crystal; symmetry; method; result
PdAu3Zn2; C2/m, no. 12; DFT (r2SCAN); "interband ε_2 at 0.5 eV 86; interband ε_2 at 0.75 eV 49; interband ε_2 at 1 eV 23; interband ε_2 at 1.25 eV 18; interband ε_2 at 1.5 eV 14; interband ε_2 at 2 eV 10"
ScCo5; F-43m, no. 216; DFT (r2SCAN); "interband ε_2 at 3 eV 15; interband ε_2 at 5 eV 8.0"
BiTiGeO6; P-31c, no. 163; DFT (r2SCAN); "interband ε_2 at 0.5 eV 0.81; interband ε_2 at 0.75 eV 0.13; interband ε_2 at 1 eV 0.46; interband ε_2 at 1.25 eV 2.0; interband ε_2 at 1.5 eV 1.9; interband ε_2 at 2 eV 3.1"
Pd8Al2Si; C2/m, no. 12; DFT (r2SCAN); "interband ε_2 at 3 eV 11; interband ε_2 at 5 eV 5.9"
Dy2AlGe2; P4/mbm, no. 127; DFT (r2SCAN); "interband ε_2 at 0.5 eV 37; interband ε_2 at 0.75 eV 27; interband ε_2 at 1 eV 17; interband ε_2 at 1.25 eV 18; interband ε_2 at 1.5 eV 20; interband ε_2 at 2 eV 26"
TaNi2Rh; Amm2, no. 38; DFT (r2SCAN); "interband ε_2 at 3 eV 26; interband ε_2 at 5 eV 11"
YbGa5; I4/mmm; DFT (r2SCAN); "interband ε_2 at 3 eV 26; interband ε_2 at 5 eV 6.4"
Ir2Ga5; C2/c, no. 15; DFT (r2SCAN); "interband ε_2 at 0.5 eV 10; interband ε_2 at 0.75 eV 14; interband ε_2 at 1 eV 21; interband ε_2 at 1.25 eV 20; interband ε_2 at 1.5 eV 22; interband ε_2 at 2 eV 23"
La2PdZn3; Fmmm; DFT (r2SCAN); "interband ε_2 at 0.5 eV 98; interband ε_2 at 0.75 eV 58; interband ε_2 at 1 eV 41; interband ε_2 at 1.25 eV 32; interband ε_2 at 1.5 eV 21; interband ε_2 at 2 eV 9.9"
RhPtCuGa; F-43m, no. 216; DFT (r2SCAN); "interband ε_2 at 0.5 eV 15; interband ε_2 at 0.75 eV 20; interband ε_2 at 1 eV 24; interband ε_2 at 1.25 eV 29; interband ε_2 at 1.5 eV 24; interband ε_2 at 2 eV 23"
TiCu2Zn; Fm-3m, no. 225; DFT (r2SCAN); "interband ε_2 at 0.5 eV 21; interband ε_2 at 0.75 eV 31; interband ε_2 at 1 eV 36; interband ε_2 at 1.25 eV 27; interband ε_2 at 1.5 eV 21; interband ε_2 at 2 eV 12"
Zr4Rh; Cc, no. 9; DFT (r2SCAN); "interband ε_2 at 0.5 eV 99; interband ε_2 at 0.75 eV 72; interband ε_2 at 1 eV 53; interband ε_2 at 1.25 eV 42; interband ε_2 at 1.5 eV 36; interband ε_2 at 2 eV 26"
ZrTa4Ru5; P4/mmm, no. 123; DFT (r2SCAN); "interband ε_2 at 0.5 eV 86; interband ε_2 at 0.75 eV 44; interband ε_2 at 1 eV 27; interband ε_2 at 1.25 eV 22; interband ε_2 at 1.5 eV 19; interband ε_2 at 2 eV 22"
Sr2Pd2Pt; Immm, no. 71; DFT (r2SCAN); "interband ε_2 at 0.5 eV 50; interband ε_2 at 0.75 eV 26; interband ε_2 at 1 eV 21; interband ε_2 at 1.25 eV 19; interband ε_2 at 1.5 eV 16; interband ε_2 at 2 eV 11"
YRhIn; P-62m, no. 189; DFT (r2SCAN); "interband ε_2 at 3 eV 14; interband ε_2 at 5 eV 7.4"
Zr6Sn2C; Fm-3m, no. 225; DFT (r2SCAN); "interband ε_2 at 0.5 eV 102; interband ε_2 at 0.75 eV 57; interband ε_2 at 1 eV 24; interband ε_2 at 1.25 eV 30; interband ε_2 at 1.5 eV 18; interband ε_2 at 2 eV 19"
Pd3Ag4; C2/m, no. 12; DFT (r2SCAN); "interband ε_2 at 0.5 eV 40; interband ε_2 at 0.75 eV 27; interband ε_2 at 1 eV 24; interband ε_2 at 1.25 eV 20; interband ε_2 at 1.5 eV 19; interband ε_2 at 2 eV 15"
Ti3CoIr2; P4/mmm, no. 123; DFT (r2SCAN); "interband ε_2 at 3 eV 25; interband ε_2 at 5 eV 13"
Sc3PSe2; Immm, no. 71; DFT (r2SCAN); "interband ε_2 at 0.5 eV 17; interband ε_2 at 0.75 eV 7.2; interband ε_2 at 1 eV 9.0; interband ε_2 at 1.25 eV 8.0; interband ε_2 at 1.5 eV 4.2; interband ε_2 at 2 eV 3.3"
Nb4NiC2; Cmcm, no. 63; DFT (r2SCAN); "interband ε_2 at 0.5 eV 87; interband ε_2 at 0.75 eV 55; interband ε_2 at 1 eV 44; interband ε_2 at 1.25 eV 29; interband ε_2 at 1.5 eV 25; interband ε_2 at 2 eV 22"
Ba5MgIn4; P4/mmm; DFT (r2SCAN); "interband ε_2 at 0.5 eV 52; interband ε_2 at 0.75 eV 36; interband ε_2 at 1 eV 21; interband ε_2 at 1.25 eV 19; interband ε_2 at 1.5 eV 20; interband ε_2 at 2 eV 14"
Ca5Pd2Au2; Cmce, no. 64; DFT (r2SCAN); "interband ε_2 at 3 eV 5.9; interband ε_2 at 5 eV 3.9"
Ba2Ag4Zn3Sn; P-4m2, no. 115; DFT (r2SCAN); "interband ε_2 at 3 eV 4.0; interband ε_2 at 5 eV 4.0"
Nb4AlC2; Cmcm; DFT (r2SCAN); "interband ε_2 at 0.5 eV 56; interband ε_2 at 0.75 eV 42; interband ε_2 at 1 eV 34; interband ε_2 at 1.25 eV 25; interband ε_2 at 1.5 eV 25; interband ε_2 at 2 eV 22"